Simulation summary

Calculations on zinc-blende Si₀.₅Ge₀.₅ in F-43m (ε_biax = -1.5% in the (001) plane) with PBEsol yield a lowest zone-centre optic mode frequency (negative when imaginary) of 416.1 1/cm.

Calculations on Al₃AsPSb in Imm2 with PBEsol yield a lowest zone-centre optic mode frequency (negative when imaginary) of 68.67 1/cm.

Calculations on CuPt-ordered In2PAs in R3m (+3% biaxial strain in the (0001) plane) with PET-OMAD-S+D3(BJ) (machine-learned potential) yield a lowest zone-centre optic mode frequency (negative when imaginary) of 44.98 1/cm.

Calculations on C₂ClSc₃ in P-3m1 with PBEsol yield a lowest zone-centre optic mode frequency (negative when imaginary) of 111.8 1/cm.

With MACE-MPA-0+D3(BJ) (machine-learned potential), we obtain for CaZrO₃ (calcium zirconium oxide) in R-3 a lowest zone-centre optic mode frequency (negative when imaginary) of 155.0 1/cm.

Calculations on AlB₃P₃Sb in Amm2 with PBE yield a lowest zone-centre optic mode frequency (negative when imaginary) of 69.07 1/cm.

With PBE, we obtain for Sc₂O₃ (scandia) in P6/mmm a lowest zone-centre optic mode frequency (negative when imaginary) of 145.1 1/cm and a ⟨ε_∞⟩ of 4.077. Experimentally, Sc2O3 (Ia-3) has an electronic permittivity of 4 (square of refractive index).

Calculations on S₂TeY₂ in I4₁md with SevenNet-l3i5 (machine-learned potential) yield a lowest zone-centre optic mode frequency (negative when imaginary) of -49.05 1/cm.

With PBEsol, we obtain for ordered ZnSe₀.₅S₀.₅ in P-4m2 (ε_biax = +1% in the (001) plane) a lowest zone-centre optic mode frequency (negative when imaginary) of 71.27 1/cm.

With PBEsol, we obtain for a freestanding sheet of Sb₂SnTe₄ a lowest zone-centre optic mode frequency (negative when imaginary) of 32.76 1/cm.

With PBE, we obtain for wurtzite indium(III) antimonide (ε_biax = -0.5% in the (11-20) plane) a lowest zone-centre optic mode frequency (negative when imaginary) of 28.34 1/cm.

With PBE, we obtain for HfTiNi2Sn2 in Pmn21 (+3% biaxial strain in the (100) plane) a lowest zone-centre optic mode frequency (negative when imaginary) of 74.33 1/cm.